DFT results

We ran DFT-HSE06 on yttrium disilicide (#191) (r2SCAN-relaxed structure) (remark: the lattice has imaginary phonons at 295 K in one or more functionals) and found that its ρ₀λ product along a (constant mean free path approximation) is 6.71 ×10⁻¹⁶ Ω m², its (ρ₀λ)_c, constant mean free path is 12.9 ×10⁻¹⁶ Ω m² and its product of bulk resistivity and electron mean free path ρ0λ (constant λ, conductivity averaged over directions) is 7.99 ×10⁻¹⁶ Ω m².
We ran LAK on r²SCAN geometries on an O atom (bonded to 1 Ga and 3 Zn; 3.11 Å from the defect) at an O vacancy holding one H (charge -1; as H on metal; the missing O was bonded to 2 Ga and 2 Zn; nearest metals Ga at 1.3 Å, Zn at 1.8 Å, Zn at 2.0 Å, Zn at 3.1 Å and Ga at 3.6 Å) in amorphous In-Ga-Zn-O (In:Ga:Zn = 1:3:6) (remark: such values missed their lab check; a learned potential made the glass; metals trap two of the electrons, and in HSE06 such forms are almost never as stable as charge +1; includes a lasting rearrangement of the glass) and found that its ¹⁷O C_Q is 2.15 MHz.
When the gas-phase dissociation GaCl2(OPh) → GaCl2 + OPh is calculated with ωB97M-V//ωB97X-D3(BJ) (remark: not checked against measurements), the BDE(0 K) is 2.87 eV.
When ZrO₂, polar orthorhombic Pca21 structure, O sublattice 4.69% vacant with no charge compensation (fully relaxed Zr₃₂O₆₁ supercell) is calculated with r²SCAN+rVV10 (remark: not checked against measurements), the mean static dielectric constant at fixed strain is 25.0, the direction-averaged optical permittivity is 5.75, the ε11^S (static, a = long axis) is 22.0, the clamped static relative permittivity along b is 26.5 and the εc at fixed strain (static, polar axis) is 26.4.
We ran DFT-PBEsol on Ru₂Al₃ (#139) (remark: not checked against measurements) and found that its spin-summed Fermi surface area is 18.3 Å⁻², its mean Fermi velocity vF is 6.36 ×10⁵ m/s and its density of states at the Fermi level is 0.253 states/(eV atom).
We ran DFT-HSE06 on an Au interstitial defect (Auᵢ) in m-hafnia (charge 0, spin 1/2, about C1 symmetry, nucleus: O with 4 Hf at 2.13 to 2.33 Å, 2.95 Å from the atom with the most spin) (remark: this charge is never the stable one) and found that its isotropic part of the ¹⁷O hyperfine tensor is -12.6 MHz, its electron–nuclear dipolar coupling constant T for ¹⁷O (A∥ = A_iso + 2T) is -5.07 MHz, its site spin magnetisation (Voronoi-cell integration) is 0.042 electrons, its l = 0 projected spin population in the atom's PAW sphere is 0.002 electrons and its atomic p spin population ρp (PAW sphere) is 0.023 electrons.
We ran HSE06 (partly with r²SCAN force constants) + T-matrix and Boltzmann transport on Cu on C's site in 4H-SiC (P63mc) (4H polytype, quasi-cubic (k) C site, charge +3, Cu relaxed off the site, no free-carrier scattering, 1e20 defects/cm³, averaged over directions) (remark: the same calculation in r2SCAN missed its lab check on dopants that give free carriers; the defect's scattering is probably a little low; may not be converged in the phonon mesh; from a small supercell, whose images affect the defect strongly) and found that its phonon thermal conductivity degradation (T = 300 K) is 70 % and its added lattice thermal resistivity Δ(1/κL) at 300 K is 4.8 m K/kW.
We ran scalar-relativistic ωB97M-V on the As + W system (two neutral atoms in free space) (collision: head-on, energy: CM frame, electronic state: lowest found) (remark: not checked against measurements; lacks spin-orbit coupling, which matters here) and found that its distance of closest approach at 1 eV is 1.804 Å, its distance of closest approach at 3 eV is 1.738 Å, its distance of closest approach at 10 eV is 1.600 Å, its distance of closest approach at 30 eV is 1.403 Å and its distance of closest approach at 100 eV is 1.138 Å.
We ran scalar-relativistic r²SCAN on an isolated pair of neutral Li and Tl atoms (lowest electronic state found) and found that its energy of the highest occupied orbital at an internuclear distance of 0.125 Å is -5.59 eV, its energy of the highest occupied orbital at an internuclear distance of 0.15 Å is -5.69 eV, its energy of the highest occupied orbital at an internuclear distance of 0.2 Å is -5.75 eV, its energy of the highest occupied orbital at an internuclear distance of 0.25 Å is -5.82 eV, its energy of the highest occupied orbital at an internuclear distance of 0.3 Å is -6.02 eV and its energy of the highest occupied orbital at an internuclear distance of 0.35 Å is -5.85 eV.
When a Zn atom (neighbours O at 1.96, 2.01, 2.02 and 2.03 Å; nearest metal Zn at 2.80 Å; 5.07 Å from the defect) at an O vacancy holding one H (charge 0; as H on metal; the missing O was bonded to 1 In, 1 Ga and 1 Zn; nearest metals In at 1.8 Å, Zn at 2.0 Å, Ga at 2.3 Å, In at 3.7 Å and Zn at 4.1 Å) in low-density a-InGaZnO₄ model with ρ = 4.75 g·cm⁻³ is calculated with DFT-r2SCAN (remark: a learned potential made the glass; this form is never the stable one in HSE06), the site-projected s spin magnetisation (PAW sphere) is 0.002 electrons, the p-electron spin moment of the atom within its PAW sphere is 0.002 electrons and the l = 2 spin population in the atom's PAW augmentation sphere is 0.002 electrons.
We ran DFT-r2SCAN on an O vacancy with added S near the interface of amorphous HfO2 on amorphous In3GaZn2O8 (0.1 Å into the amorphous HfO2 from interface 1) (remark: one site in one model; a lower structure may be missing; not checked against measurements) and found that its binding energy of S relative to a free S atom (positive if bound), Fermi level at the CBM of amorphous In₃GaZn₂O₈ is 2.43 eV.
We ran DD-r²SCAN on a C–Au defect pair (C_Si–Au_Si) in silicon-I (total magnetic moment 0 μB for q = +1 and 1 μB for q = 0) and found that its configuration-coordinate difference ΔQ between the q = +1 and q = 0 equilibrium geometries is 1.38 amu^½ Å and its max. atomic displacement, +1/0 is 0.08 Å.